Simulation summary

We ran r²SCAN on Be₁₆C₉U (P6₃/mmc) (remark: the magnetic order is undecided) and found that its largest atomic magnetic moment is 1.31 μB, its saturation magnetic polarisation Js is 0.10 T and its modulus of the electron spin polarization P(EF) is 40 %.